Simulation summary

rev-vdW-DF2 predicts that the reaction RhO(EtCp)* → Rh(EtCp)* + O* on Rh(100) (remark: this method puts whole depositions too far uphill; a bond is so stretched that an adsorbate may be little more than its pieces) has a reaction energy (each species adsorbed separately) of -0.08 eV.

PBE0-D3(BJ) on r2SCAN+rVV10 geometries gives the reaction Hf-O + H2S → Hf-SH + H-O of one molecule with one Hf-O bond in amorphous HfSiO4 (at one 2 Å bond picked for a low transition state, with the attacked Hf bonded to 6 O, and the leaving O to 1 Si and 1 Hf at an angle of 164° to the bond) (remark: the same calculation in r2SCAN+rVV10 missed its lab check on reaction energies; a learned potential made the glass; other bonds change too; the search is unsure in glasses with a metal; the attacked bond doesn't fully break) a reaction energy (from the free gas and the empty glass, negative if favourable) of -0.73 eV.

r2SCAN predicts that a Ga atom (bonded to 4 O; 3.24 Å from the defect) at interstitial H (charge -1; as a hydroxyl; nearest metals Ga at 2.3 Å, Ga at 2.6 Å, Ga at 2.7 Å, Zn at 3.0 Å and Ga at 3.2 Å) in amorphous gallium-zinc oxide (5:1 Ga:Zn) (remark: such values missed their lab check; a learned potential made the glass; metals trap two of the electrons; includes a lasting rearrangement of the glass) has a quadrupole coupling C_Q of ⁷¹Ga of 20.2 MHz and a field-gradient asymmetry η of 0.29.

rev-vdW-DF2 gives the reaction SiBrN(CH3)2* → SiN(CH3)2* + Br* on Mo/Si-terminated tetragonal MoSi2(110) (remark: not checked against measurements) a reaction energy (each species adsorbed separately) of -0.17 eV.

LDA predicts that beryllium and silicon co-doped AlN, hexagonal BN-like polymorph with planarity enforced, 25% and 25% of cation sites respectively (0 GPa, Al₂₄Be₁₂Si₁₂N₄₈ quasirandom supercell, single configuration) (remark: not checked against measurements) has an energy relative to the wurtzite phase of 326.4 meV per formula unit.

DD-RSH-CAM predicts that the Pd_Sb defect in rhombohedral Sb₂Te₃ (space group R3̄m, #166) has a distance from the Pd atom to its nearest neighbour, Te (charge -1) of 2.68 Å, a displacement of the Pd atom from the lattice site (charge -1) of 0.22 Å, a distance from the Pd atom to its nearest neighbour, Te (charge -2) of 2.77 Å, a displacement of the Pd atom from the lattice site (charge -2) of 0.09 Å, a distance from the Pd atom to its nearest neighbour, Te (charge -3) of 2.64 Å and a displacement of the Pd atom from the lattice site (charge -3) of 1.66 Å.

r2SCAN predicts that F_O-V_O in α-Al₂O₃ (space group R3̄c, #167) (spin-polarized, total moment 0 μB at charge state -1 and 1 μB at charge state -2) (remark: a lower electronic state was found; the same atoms are lower as another defect; such values missed their lab check) has a relaxation energy (charge -1, from the geometry of charge -2) of 1.43 eV, a Huang Rhys factor (charge -1, from the geometry of charge -2) of 24, an effective phonon energy (charge -1, along the -1/-2 configuration coordinate) of 51 meV, an effective phonon energy (charge -2, along the -1/-2 configuration coordinate) of 49 meV and an emission width at 0 K (hole capture at charge -2) of 0.72 eV.

PBEsol gives the H adatom on the (110) surface of RuAl (space group Pm3̄m, #221) (surface: vicinal (5 4 1̄), unreconstructed, step direction: [11̄1], terrace width: 10.9 Å, coverage: 1 H per 10.3 Å of step, site: terrace center, Ru neighbors: 2 (terrace)) (remark: not checked against measurements) an energy relative to its best terrace site of 0.01 eV.

PBEsol gives an individual Sb adatom on monolayer graphene (remark: not checked against measurements) an adsorption energy from the free atom (negative if bound) of -0.041 eV.

ωB97M-V//ωB97X-D3(BJ) gives the gas-phase reaction Ta(CH₃)₃Cl₂ + HBr → Ta(CH₃)₃BrCl + HCl (remark: this method missed its lab check on activation energies) an activation enthalpy at 298 K (from separated reactants, singlet path) of 49.7 kJ/mol.

HSE06 gives the Mn_Al defect in w-AlN (charge +1, spin 3/2, about Cs symmetry, nucleus: Mn with 4 N at 1.87 to 1.90 Å, part of the defect and with the most spin) (remark: transition-metal guests' couplings missed their lab check; the orbital term is left out, and may be large) a principal ⁵⁵Mn hyperfine value (smallest in size) of -55.1 MHz, a principal ⁵⁵Mn hyperfine value (middle in size) of -71.6 MHz, a principal ⁵⁵Mn hyperfine value (largest in size) of -140 MHz and a core-polarization part of the isotropic ⁵⁵Mn hyperfine coupling of -251 MHz.

ωB97X-D3(BJ) gives the gas-phase protolysis TaHCp2(OH)2 + H2O → TaCp2(OH)3 + H2 a reaction entropy at 298 K and 1 bar of -13.3 J/(mol K) and a zero-point contribution to the reaction enthalpy of -25.8 kJ/mol.

r2SCAN gives an O atom (bonded to 1 Ga and 2 Zn; 2.99 Å from the defect) at two interstitial H from a split H2 (charge 0; as one H on metal and a hydroxyl; the metals nearest to either H are Zn at 1.7 Å, Zn at 1.7 Å, Zn at 2.3 Å, Ga at 2.4 Å and Ga at 2.6 Å) in low-density a-InGaZnO₄ model with ρ = 5.53 g·cm⁻³ (remark: not checked against measurements; a learned potential made the glass; with the core hole its sign may differ) an initial-state O 1s binding-energy shift (relative to its element's mean in the defect-free film) of -0.67 eV and an initial-state O 1s binding-energy shift (relative to the same atom without the defect) of -0.53 eV.

optB88-vdW on rev-vdW-DF2 geometries predicts that an ordered monolayer of the phosphonic acid C6H2F5O3P (R-PO(OH)2 → RPO3H* + H*, R = pentafluorophenyl, H* on a surface anion) on clean monoclinic HfO₂(001) (packing density 1.9 molecules/nm², 1 per supercell) (remark: not checked against measurements; the surface may rebuild to a lower form; protons moved, so the layer isn't quite the equation's product; includes a rearrangement of the surface; the reference surface relaxed to a lower form) has a reaction energy per molecule (from the uncoated surface and the gas, negative if favourable) of -4.79 eV.

r2SCAN on HSE06 geometries predicts that the Co_Mg defect in rock-salt MgO (charge 0, spin 3/2, about D2h symmetry) has a net spin on all the Co atoms of 2.66 electrons, a net spin on all the Mg atoms of 0.01 electrons and a net spin on all the O atoms of 0.33 electrons.

r2SCAN on HSE06 geometries predicts that the Mn_Si defect in zinc-blende Si₀.₅Ge₀.₅ (space group F4̄3m, #216) (an ordered alloy, charge -1, spin 2, about Cs symmetry, nucleus: Si with 4 Ge at 2.39 to 2.41 Å, 3.94 Å from the atom with the most spin, mean of 2 alike) (remark: may be spin-contaminated) has a net spin on the atom (in its Voronoi cell) of -0.005 electrons.

rev-vdW-DF2//r2SCAN+rVV10 gives the reaction O-H* + WF6 → O-WF5* + HF (first ligand exchange) on β-Si3N4(0001) with 6.0 OH and 6.0 NH per nm² (1.50 nm² cell) (remark: not checked against measurements) a reaction energy (from the separated reactants to the separated products) of -0.03 eV, a reaction energy (from the separated reactants to the separated products, at the best site found) of -0.09 eV, a reaction energy (from the separated reactants to the adsorbed products, before desorption) of -0.15 eV and a desorption energy of the gaseous product of 0.12 eV.

HSE06 predicts that near-interface N_O plus F in an a-SiO₂/a-InGaZnO₄ stack (1.3 Å deep in a-InGaZnO₄, measured from interface 1) (remark: one site in one model; its depth differs with its charge) has a net spin moment (charge state +3) of 1 μB and a largest Hirshfeld spin of one atom, on N (charge state +3) of 0.54 μB.

RPBE predicts that diffusion of the interstitial B in bulk C11b WSi2 (remark: not checked against measurements) has a migration barrier of 1.38 eV.

PBEsol predicts that Sb randomly substituted for Mo in Mo (space group Im3̄m, #229) (12.0 for every 100 atomic sites of the perfect crystal) has a root-mean-square displacement of the atoms from their lattice sites of 0.09 Å and a largest principal strain against the perfect crystal at equal volume (in any cell, uncertain by up to 2 points) of 0.3 %.

HSE06 gives W_Hf-V_O in ordered Hf₀.₅Zr₀.₅O₂ (space group Pc, #7) (alloy with ordered site occupancies, energetically preferred defect structure taken separately for each charge) (remark: the supercell may bias an open shell's anisotropy; it may have changed its form; not checked against measurements) a change in formation energy at +2% biaxial strain in the (001) plane (charge +3, Fermi level at the valence band top) of -215 meV.

rev-vdW-DF2//r2SCAN+rVV10 predicts that the etch step Cl2(g) → Cl (on a further Si) + Cl (on a further Si), with the surface's Si-Si and Si-Si parted, and Si-H formed (the first reaction of Cl2 near the Ge-Si back bond of (*Si)GeCl3) on Si(111), with one H on each top Si atom (1.15 nm² cell) (remark: r2SCAN+rVV10 missed its lab check on barriers; another bond may react more easily) has an activation barrier (from the adsorbed state) of 0.54 eV, a transition-state energy (relative to the separated reactants) of 0.27 eV, a reverse barrier of 1.06 eV and an overall barrier (largest rise from any state to a later one) of 0.54 eV.

r2SCAN-D4//ωB97X-D3(BJ) predicts that the gas-phase dissociative ionization e⁻ + MgCp(OtBu) → MgCp + OtBu⁺ (rearranged) + 2 e⁻ (remark: not checked against measurements) has a thermochemical threshold energy at 0 K of 9.85 eV.

HSE06 gives Ca_Ga-Li_Ga in α-GaN (charge -2, spin 1/2, about Cs symmetry, nucleus: N with 4 Ga at 1.93 to 1.97 Å, 2.91 Å from the atom with the most spin, mean of 2 alike) a net p spin on the atom (in its PAW sphere) of 0.022 electrons.